Simulation summary

| Formula | Space group | Functional | Remark | CBM effective mass [m0] |
|---|---|---|---|---|
| Br1 Cl3 Cs1 Nb1 O1 | P1 | r²SCAN | doubtful | 3.27 |
| rubidium lithium zirconium fluoride RbLiZrF6 | P312 | HSE | doubtful | 5.56 |
| TiSn3S5Se3 | P3m1 | HSE | - | 0.51 |
| ordered Zn2Al0.5Ga1.5O5 | Fmm2 | TASK | - | 0.29 |
| CaGa2Sb2O7 | R32 | r²SCAN+rVV10 | - | 0.87 |
| Cd1 Mg2 Se2 Te4 Zn3 | C2 | MVS | - | 0.21 |
| Rb2TeBr4I2 | C2/m | v2-sregTM | - | 0.47 |
| beryllium cadmium zinc telluride BeCd2ZnTe4 | R3m | r²SCAN | - | 0.13 |
| Cd1 Cl6 P1 Tl1 | P312 | DFT-LDA | - | 1.48 |
| ordered Sc0.5In0.25Al0.25N | R3m | GGA-PBEsol | - | 0.43 |
| ordered Mg0.2Hg0.8Se0.4Te0.6 | I-4m2 | HSE | doubtful: the gap is so narrow that the bands may be inverted | 0.03 |
| aluminum niobate (AlNbO4) | I-4m2 | GGA-PBEsol | doubtful | 0.53 |
| zinc titanium oxide Zn6TiO8 | Fm-3m | GGA-PBEsol | - | 0.24 |
| magnesium lead gallium oxide MgPb3Ga4O10 | P1 | r²SCAN | doubtful | 1.05 |
| ordered Mg0.8Cd0.2S | I-4m2 | mBJ | - | 0.38 |
| Y2Si2Se7 | C2/m | BEEF-vdW | - | 0.32 |
| zirconium iridium antimonide ZrIrSb | F-43m | r²SCAN+D3(BJ)+SOC | - | 0.41 |
| magnesium metasilicate (MgSiO3) | R32 | BLYP | - | 0.39 |
| lithium zinc gallium selenide LiZn2GaSe4 | I-42m | HISS | - | 0.18 |
| O5 Sb1 V1 | P4/nmm | r²SCAN | - | 1.91 |
| K5NaO2Po | P4/mmm | r²SCAN | - | 0.40 |
| Be1 Ga2 N4 Si1 | I-42m | HSE | - | 0.39 |
| ordered AuGa0.5Al0.5O2 | Pmma | r²SCAN | - | 0.47 |
| SrCa2In2As4 | C2/m | GGA-PBEsol | doubtful: the gap is so narrow that the bands may be inverted | 0.29 |